Computed values

crystal  symmetry  case  method  remark  result
monoclinic Cd8SSeTe6  Cm  neutral Cd(Te) defect (site 6 of 6), 32-atom cell, from the pure elements  DFT-PBEsol  -  E_form 2.67 eV
gamma2-Mn5Al8  -  W(Mn) defect (next to 7 Al and 5 Mn), 1 in 10  MS-B86bl  -  average DOS within approximately ±0.4 eV of the Fermi level 0.596 states/eV per atom; spin polarization around the Fermi energy -16.80 %; total magnetization of the cell 24.33 Bohr magnetons; maximum local spin moment 2.956 Bohr magnetons
trigonal rubidium sodium lead arsenide RbNaPb2As2  P3m1  Bi(Pb) defect (site 2 of 2), 1 in 8  DFT (LDA)  doubtful  substitution energy E_sub 0.48 eV
Ga2AlAsSe3  Cm  -  DFT (r2SCAN)  -  conduction-band effective mass 0.13 m₀
orthorhombic Cd3HgSSe3  Amm2  -  Stillinger-Weber (force field)  -  bulk modulus B 56 GPa
monoclinic Ru-Ir compound RuIr3  C2/m  neutral V(Ir) defect (site 1 of 3), 32-atom cell  hybrid DFT (HSE06)  -  average DOS within approximately ±0.4 eV of the Fermi level 0.730 states/eV per atom
MnFeSi4  P4/mmm  Pb substituting for Si (next to 4 Mn and 1 Si), 1 in 36  MS0  -  average DOS within approximately ±0.4 eV of the Fermi level 0.218 states/eV per atom; spin polarization around the Fermi energy 18.91 %; maximum local spin moment 1.088 Bohr magnetons
orthorhombic magnesium cadmium telluride MgCdTe2  Pmc21  Bi(Mg) defect, 1 in 8  DFT (r2SCAN)  -  total magnetization of the cell 1 Bohr magnetons; maximum local spin moment 0.430 Bohr magnetons
(100)-oriented monoclinic Ru-Co-Ni-Al compound RuCo2Ni3Al6 surface  P2/m  6.0 Å film  hybrid DFT (HSE06)  -  magnetic moment 0.38 μ_B/atom
(11-20)-oriented hexagonal sodium silver gold telluride Na2AgAuTe2 surface  P-6m2  7.0 Å film  DFT (r2SCAN)  -  avg. NN distance rNN 2.779 angstrom; distance between the top and bottom atomic planes of the slab 5.261 angstrom; smallest interatomic separation 2.603 angstrom
(010)-oriented monoclinic Pb3Zn2S2Te3 surface  Cm  8.2 Å film  hybrid DFT (HSE06)  -  calculated energy band gap 1.61 eV
monoclinic In2SeS  P2/m  -  hybrid DFT (HSE06)  -  calculated energy band gap 1.17 eV
Rh4PtGa5  P4/mmm  (101) surface, 8.6 Å film  DFT (r2SCAN)  -  surface energy 1.90 J/m2
rhombohedral yttrium indium nitride Y2InN  R-3m  -  DFT (r2SCAN)  -  average DOS within approximately ±0.4 eV of the Fermi level 0.482 states/eV per atom
monoclinic hafnium zirconium gallium silicide Hf3ZrGaSi  C2  -  PET-MAD-S 1.6 (machine-learned potential)  -  aggregate shear-wave velocity VS 2.657 km s⁻¹; ΘD (elastic) 326.5 K
Cr4GeC2As  P-6m2  -  PBEsol+DMFT  -  maximum long-time d-shell magnetic moment in the paramagnetic phase 0.474 Bohr magnetons; maximum instantaneous local moment of a d shell 1.975 Bohr magnetons; quasiparticle mass enhancement factor m*/mb 1.487